DFT results

| compound | symmetry | case | functional | remark | calculated electronic band gap [eV] | experiment |
|---|---|---|---|---|---|---|
| MgIn3Sn2 | Cmmm | (010) surface, 14.3 Å film | HISS | - | 0.00 | - |
| AsPU | #129 | (1 0 0) facet, 3.8 Å thick film | DFT-HSE06 | doubtful: a missing or small moment may come from starting with too little spin, or none | 1.21 | - |
| Fe2Ga2S5 | P63/mmc | sheet, 2 layers | HISS | not the ground state; doubtful | 2.01 | - |
| HfSe | #109 | - | DFT-r2SCAN | doubtful: the gap is so narrow that the bands may be crossed or inverted | 0.03 | - |
| N3Ti2Zr2 | #12 | (0 0 1) facet, 15.3 Å thick film | DFT-HSE06 | - | 0.00 | - |
| Ba2AuSe | Cmcm | - | DFT-HSE06 | - | 0.00 | - |
| Pd2SnY | #194 | (10-10) facet, 3.9 Å thick film | HISS | - | 0.00 | bulk Pd2SnY (phase not stated): band gap 0 eV (a metal, no gap) |
| InAl2P2As | I-4m2 | (100) surface, 8.0 Å film | HISS | - | 2.18 | - |
| In5N4P | #160 | (11-20) facet, 3.6 Å thick film | DFT-r2SCAN | - | 1.48 | - |
| MnS6F2 | C2/m | sheet, 1 layer | rVV10 | not the ground state | 0.57 | - |
| CsSb2TlZn2 | #164 | (11-20) facet, 9.0 Å thick film | HISS | - | 1.19 | - |
| La2N4W | #70 | (0 0 1) facet, 16.4 Å thick film | BEEF-vdW | - | 1.34 | - |
| Cd2CsKP2 | #164 | (11-20) facet, 6.6 Å thick film | DFT-HSE06 | - | 1.28 | - |
| AsGa2In2Sb3 | #156 | (11-20) facet, 8.8 Å thick film | DFT (LDA) | - | 0.92 | - |
| Hf2TaSSe5 | Cm | - | DFT (LDA) | - | 0.00 | - |
| BiLiSr | #129 | (1 0 0) facet, 7.2 Å thick film | PBEsol+D3(BJ) | - | 0.45 | - |
| In2Rh | - | (10-10) surface slab, ca. 13 Å thick, outermost indium exchanged for aluminum | HSE12s | - | 0.00 | - |
| CoO8Cl2 | R-3 | - | HISS | - | 6.47 | - |
| C2Mo2V | #166 | (11-20) facet, 10.3 Å thick film | DFT-PBEsol | - | 0.00 | - |
| CuPd2Sc3 | #164 | (10-10) facet, 8.0 Å thick film | DFT-HSE06 | - | 0.00 | - |
| InNOZn | #29 | (1 0 0) facet, 8.8 Å thick film | HISS | - | 2.12 | - |
| Al5B2GaIn2P10 | #8 | - | DFT-PBEsol | - | 0.29 | - |
| Mg2Pd3Sb | - | (11-20) surface slab, thickness t ≈ 9 Å (ordered-cell indices), Ca substitution at the outermost Mg sites | vdW-DF2 | - | 0.00 | - |
| AlGa2InS2Te2 | #8 | - | GW (G0W0@PBEsol) | - | 1.15 | - |